Computed values

When a (100)-cut slab of B1-GaN (Fm-3m) with 6 cationic layers and vacuum on both sides (before adsorption) is calculated with r2SCAN+rVV10 (remark: not checked against measurements), the surface stress along the 2.98 Å cell edge (tensile positive) is 4.17 N/m, the surface stress f_⊥ (perpendicular to the 2.98 Å cell edge, positive for tension) is 4.12 N/m and the abs. shear surface stress (along the 2.98 Å cell axis) is 0.01 N/m.